At the r2SCAN meta-GGA level, a slab model of the (001) surface of CaIn2Ni (~8 Å thick, outermost In replaced by Sn) shows a work function of 4.3 eV.
According to DFT-LDA, a (10-10)-oriented surface of hexagonal Al5CuY3 (P-62m) (slab thickness = 12.0 Å) has a work function of 3.5 eV.
At the DFT (PBEsol) level, the (10-10) surface of NbCrP (P-62m) (22.1 Å film) shows a work function of 4.1 eV.
According to r2SCAN+rVV10, a (010)-oriented surface of monoclinic Ca3Ga3Ni2 (C2/m) (slab thickness = 10.2 Å) has a work function of 3.6 eV.
According to r2SCAN+SOC, the (010) surface of Mg3LaY2Ir3 (Amm2) (6.3 Å film) has a work function of 3.2 eV.
According to r2SCAN meta-GGA, a (101)-oriented surface of tetragonal Fe4Hf5Zn (P4/mmm) (slab thickness = 12.2 Å) has a work function of 4.0 eV.
According to PBEsol+SOC, the (110) surface of Mn2As (F-43m) (5.8 Å film) (remark: doubtful: the run may have ended in a false, metastable or unconverged electronic or spin state) has a work function of 4.5 eV.
At the HSE06 hybrid DFT level, the neutral I vacancy (V_I) in a sheet of BrIS2Sc2 (periodic cell with 36 atoms) (remark: doubtful) shows a work function of 4.1 eV.